DFT results

The reaction GeH3(g) + H* → GeH4(g) (abstraction by a radical) at a surface Ge atom on H-covered Ge(110) (1.36 nm² cell) was studied in RPBE//r²SCAN+rVV10 (remark: not checked against measurements), where its reaction energy from separated reactants to separated products equals -0.67 eV, its reaction energy ΔE, separated reactants → adsorbed products (before desorption) equals -0.57 eV and its desorption energy of the gas-phase product equals -0.10 eV.